Calculated properties

We ran GAM on magnesium scandium nitride (Mg₂Sc₆N) [Fm3̄m] and found that its density of states within about 0.2 eV of the Fermi energy is 0.949 states/eV per atom. When In substituting for Cu in Cu3Sn [P63/mmc] (1 in 18) is calculated with HSE (remark: doubtful: it includes the strain energy of another functional's geometry), the substitution energy is 0.80 eV. We ran r²SCAN on S substituting for As (next to 1 Al and 3 Ga) in Ga2AlN2As [P3m1] (12.5% S) and found that its density of states within about 0.4 eV of the Fermi energy is 0.101 states/eV per atom. We ran DFT-LDA on a (001) slab of potassium aluminum sulfide (KAlS₂) [C2/c] (7.6 Å thin film) (remark: doubtful: it includes the strain energy of another functional's geometry) and found that its surface energy per unit area is 0.66 J/m².